Calculated properties

The reaction SiMe3Cl → SiC3H9* + Cl* (SiMe3Cl = chlorotrimethylsilane) on a-Al2O3 with a surface OH coverage of 7.2 per nm² (1.11 nm² cell) was studied in optB88-vdW//r2SCAN+rVV10 (remark: not checked against measurements; one patch of a glass that a learned potential made; the slab has a lower form), where its reaction energy (from the separated reactants to the adsorbed products) equals -0.98 eV.
The complex formed by an aluminum-on-gallium substitution and a missing oxygen atom in InGaZnO4 (IGZO) (space group P2/m, no. 10) (with its cations ordered, on the O site with 2 Ga + 2 Zn neighbours at a mean 1.99 Å, net spin 1 μB at charge +1 and 0 μB at charge 0, in a metastable form at charge +1) was studied in DD-r2SCAN (remark: one charge is never the lowest (negative U); the pair isn't bound at some charges; from an extrapolated curve; such barriers missed their lab check, and real ones can be far lower), where its classical capture barrier from the configuration-coordinate curves (electron capture at charge +1) equals 0.00 eV.
A Zn atom (with a share of the trapped electrons; neighbours O at 1.97, 1.97 and 2.01 Å; nearest metal Zn at 2.51 Å; 5.08 Å from the defect) at an O vacancy holding one H (charge -1; as H on metal; the missing O was bonded to 4 Zn; nearest metals Zn at 1.8 Å, Zn at 1.8 Å, Zn at 2.2 Å, Zn at 2.7 Å and Zn at 3.3 Å) in amorphous GaZnO_x (Ga/Zn = 1/5) was studied in DFT (r2SCAN) (remark: not checked against measurements; a learned potential made the glass; metals trap two of the electrons, and in HSE06 such forms are almost never as stable as charge +1; without the cell's charged background, about 0.2 eV higher per unit of positive charge; with the core hole its sign may differ), where its initial-state Zn 1s binding-energy shift (relative to its element's mean in the defect-free film) equals 0.13 eV and its initial-state Zn 1s binding-energy shift (relative to the same atom without the defect) equals 0.58 eV.
the elementary step WO2F* + * → WOF* + O* on W(110) was studied in r2SCAN+rVV10//rev-vdW-DF2 (remark: this method puts whole depositions too far uphill), where its reaction energy (each species adsorbed separately) equals -0.75 eV.
A carbon substitutional in diamond cubic silicon (space group Fd-3m, no. 227) (neutral, 1e20 defects/cm³) was studied in HSE06 (partly with r2SCAN force constants) + T-matrix and Boltzmann transport (remark: the same calculation in r2SCAN missed its lab check), where its reduction of the lattice thermal conductivity at 300 K equals 27 % and its added thermal resistivity at 300 K equals 2.2 m K/kW.
Within r2SCAN+rVV10, the reaction O-H* + MoCl5 → O-MoCl4* + HCl on SiOCH model surface of methylated a-SiO2 (2.8 Si-CH3/nm², 1.4 OH/nm²) (1.45 nm² cell) (remark: this method missed its lab check on barriers; one patch of a glass that a learned potential made; the slab may have a lower form) is found to have an activation barrier (from the adsorbed state) of 0.65 eV and a transition-state energy (relative to the separated reactants) of -0.15 eV.
the gas-phase dissociative ionization e⁻ + SnHMe2 → SnMe2 + H⁺ + 2 e⁻ was studied in r2SCAN-D4//ωB97X-D3(BJ) (remark: not checked against measurements), where its thermochemical threshold energy at 0 K equals 15.65 eV.
Gd/Ta co-substituted Pca2₁ HfO2 (Gd on 12.5% of cation sites, Ta on 12.5% of cation sites) (stress-free, one quasi-random Hf24Gd4Ta4O64 cell, uniform polarization reversal with oxygen crossing the cation planes, through Pbcm) was studied in DFT (LDA) (remark: the same calculation in r2SCAN+rVV10 missed its lab check; real films switch at far lower fields), where its intrinsic coercive field from the path's steepest slope (forward) equals 17.5 MV/cm and its intrinsic coercive field from the path's steepest slope (backward) equals 18.6 MV/cm.